DFT results

We ran r2SCAN meta-GGA on CuPd (space group Pm-3m) (in tension along [100], other stresses relaxed) and found that its deformation energy ΔE at 1% strain in tension is 0.2 meV/atom and its deformation energy ΔE at 2.5% strain in tension is 1.3 meV/atom.